Q: What does r2SCAN meta-GGA give for kesterite-type Cu2ZnSiSe4?
A: The hole effective mass in the ab plane is 0.96 m₀ and the hole effective mass along the c axis is 0.79 m₀.

Q: What does r2SCAN+rVV10 give for Ge3Te2Se (Pmmn, No. 59)?
A: The E_above_hull is 67 meV per atom, the cohesive energy (E_coh) is 3.38 eV per atom, the D_calc is 6.06 g/cm^3 and the E_form (SOC) is -0.054 eV per atom.

Q: What does r2SCAN meta-GGA give for Cu3PtO6 (R3, No. 146)?
A: The logarithmic volume derivative of the magnetic moment is 0.08 and the bulk modulus is 202 GPa.

Q: What does r2SCAN+rVV10 give for Ba4SI4 (C2/m, No. 12)?
A: The bulk resistivity times mean free path along the axis where the product is largest is 104 ×10⁻¹⁶ Ω m².

Q: What does r2SCAN+U+rVV10 give for CsFe2PdBr8 (P1, No. 1)?
A: The electron effective mass along [1−10] is 0.76 m₀ and the me*[001] is 7.9 m₀.

Task: estimate the HSE06 hybrid DFT result for NiGe(BO3)2 (R-3).
Answer: max. abs. magnetic moment per Ni atom (within atomic spheres) 1.75 μ_B

Task: estimate the r2SCAN meta-GGA result for BaVF7 (P21/m).
Answer: B/G ratio 1.98, compressional wave velocity 4.10 km s⁻¹, transverse wave speed cT 2.26 km s⁻¹, mean sound speed 2.51 km s⁻¹, T_Debye 314 K and glass limit of κ_lat 0.84 W/mK

Task: estimate the r2SCAN meta-GGA result for ZrNiPdAl (P6_3mc, No. 186).
Answer: g(EF) 0.70 per eV per atom